With rev-vdW-DF2, we obtain for a 2D sheet of Bi2MnS4 in R-3m, #166 (1 layer) a formation energy of -0.44 eV per atom. Calculations on La3In4Cl in I4/mcm with GGA-PBE (remark: doubtful: it includes the strain energy of another functional's geometry) yield a formation energy of -0.86 eV per atom. Calculations on WNb3Hf2N6 in P3m1, #156 with GGA-PBEsol (remark: doubtful: it includes the strain energy of another functional's geometry) yield a formation energy of -1.34 eV per atom. With GGA-PBEsol, we obtain for SnIn2SiO7 in Cm, #8 a formation energy of -1.95 eV per atom. Calculations on W2HfMoS4Se4 in Pm with optB86b-vdW (remark: doubtful: it includes the strain energy of another functional's geometry) yield a formation energy of -0.89 eV per atom. Calculations on Al4As3P in P-43m, #215 with AM05 (remark: doubtful: it includes the strain energy of another functional's geometry) yield a formation energy of -0.45 eV per atom. With DFT-LDA, we obtain for a 2D sheet of MoWO6 in Pmn2_1, #31 (1 layer) (remark: doubtful: it includes the strain energy of another functional's geometry) a formation energy of -2.30 eV per atom. With GGA-PBEsol, we obtain for MgSnO3 in R32 (remark: doubtful: it includes the strain energy of another functional's geometry) a formation energy of -2.15 eV per atom.